According to DFT-HSE06, BaInAu2Zn [I-4m2] has a DOS near EF (about ±0.2 eV) of 0.441 states/eV per atom. At the DFT-PBEsol level, CdPt5 [#123] shows a wavenumber of the lowest-lying optical phonon at the Brillouin zone centre (negative if imaginary) of 46.98 cm^-1. According to rVV10, BiInS3 [#36] has a wavenumber of the lowest-lying optical phonon at the Brillouin zone centre (negative if imaginary) of 20.08 cm^-1. At the PET-MAD-S 1.6 (machine-learned potential) level, MgNaAs [#187] shows a formation enthalpy of -0.59 eV/atom. According to SevenNet-0 (machine-learned potential), InSc2SbTe6 [#8] (remark: doubtful: it includes the strain energy of another functional's geometry) has a formation enthalpy of -0.72 eV/atom. At the PET-OMAD-S (machine-learned potential) level, Y4Ge2N [#139] shows a V/N of 22.1 Å³/atom. According to DFT-HSE06, Ga2La3 [#139] (+1.5% (001) biaxial strain) has a DOS near EF (about ±0.2 eV) of 1.013 states/eV per atom. According to vdW-DF-cx, Sn4ScZrY2 [#8] has a DOS near EF (about ±0.4 eV) of 0.512 states/eV per atom and an enthalpy of mixing ΔH_mix from the Amm2 end members YScSn2 and YZrSn2 of -2.228 meV per atom. According to WC, MnCoNiMg [F-43m] has a formation enthalpy of 0.03 eV/atom. According to r2SCAN0, SnPb7Se8 [#225] has a calculated band-gap energy of 1.06 eV. According to DFT-r2SCAN, BaSiCl6 [Fm-3m] has a formation enthalpy of -1.69 eV/atom. According to DFT-r2SCAN, WLuBa2O6 [#12] has a wavenumber of the lowest-lying optical phonon at the Brillouin zone centre (negative if imaginary) of 102.1 cm^-1. At the r2SCAN+SOC level, SnZn2AuNa [#107] shows a V/N of 20.6 Å³/atom. According to SevenNet-l3i5 (machine-learned potential), Sc3Se2S [#63] has a V/N of 19.9 Å³/atom. At the DFT-r2SCAN level, TaAlGe [#129] shows a ρ of 8.884 g/cm^3, an average nearest-neighbour interatomic distance of 2.593 Å, a length of lattice vector a of 4.043 Å, a cell parameter along the c axis of 6.417 Å and an avg. NN distance at the Al site (9 neighbors) of 2.815 Å. According to DFT-PBEsol, RuPt [#166] has a phonon-induced electrical resistivity parallel to the basal plane at 300 K of 12.09 uOhm cm, a phonon-limited resistivity along the c axis at 300 K of 9.895 uOhm cm, an electron-phonon interaction constant lambda of 0.594 and an electron mean free path λ (300 K) of 4.237 nm. According to DFT-r2SCAN, KAlC2O6 [R-3] (remark: doubtful) has a directional harmonic mean hole mass ⟨1/mh*⟩⁻¹ of 4.123 m₀. At the SevenNet-0 (machine-learned potential) level, ordered Hg0.75Zn0.25Te [#160] shows a V/N of 34.9 Å³/atom. At the DFT-PBEsol level, ScWN3 [Pm] shows a shear sound speed (polycrystalline) of 2.835 km s⁻¹ and a ΘD (elastic) of 398.9 K. According to DFT-r2SCAN, ordered Ge0.1Sn0.9 [#160] (+1.5% (0001) biaxial strain) has a DOS near EF (about ±0.2 eV) of 0.057 states/eV per atom, a strain energy Es of 4.577 meV per atom and a mean in-plane stress (negative in compression) of 1.407 GPa. According to DFT-PBEsol, AgCuSrGeS3Se [#1] (under 4 GPa) has a wavenumber of the lowest-lying optical phonon at the Brillouin zone centre (negative if imaginary) of 45.61 cm^-1. At the DFT-r2SCAN level, ReMn2Ga [Fm-3m] (remark: doubtful: the cells may be in different spin or electronic states, so their differences needn't come from the stated change) shows a formation enthalpy of 0.13 eV/atom. According to DFT-r2SCAN, KCa2Cd2As3 [R-3m] has a calculated band-gap energy of 0.28 eV. At the DFT-r2SCAN level, GaAuNi2 [#123] shows a length of lattice vector a of 3.804 Å, a cell parameter along the c axis of 3.572 Å, a ρ of 12.34 g/cm^3, an average nearest-neighbour interatomic distance of 2.609 Å, a shortest Ga nearest-neighbour distance of 2.609 Å and a longest Ga bond length in the first coordination shell of 2.690 Å. According to DFT-HSE06, ordered MgGe0.5Si0.5As2 [#121] has a formation enthalpy of -0.30 eV/atom. According to DFT-HSE06, V3TiC4 [#221] has a calculated band-gap energy of 0.00 eV. At the DFT-PBEsol level, SnMo2CGe2 [I-4m2] shows a V/N of 19.0 Å³/atom. At the PET-MAD-S 1.6 (machine-learned potential) level, Mg4CuGa [I422] (-1.5% biaxial strain in the (100) plane) shows a strain energy Es of 2.212 meV per atom and a mean in-plane stress (negative in compression) of -1.302 GPa. At the DFT-r2SCAN level, HfIn2MgO6 [#146] (uniaxial strain ∥ [11-20]: -1.5%) (remark: without LO-TO splitting) shows a top zone-centre optical mode of 675 cm^-1. According to rigid-ion Morse (force field), LiScO2 [#194] (remark: without LO-TO splitting) has a top zone-centre optical mode of 1053 cm^-1. According to DFT-HSE06, ordered Sc0.5Ga0.5N [#166] (uniaxial ε_[11-20] = +2.4%, ε⊥ = 0) has a calculated direct band gap of 3.868 eV. According to DFT (LDA), Zr3CN2 [#71] (remark: doubtful: it includes the strain energy of another functional's geometry) has a formation enthalpy of -1.80 eV/atom.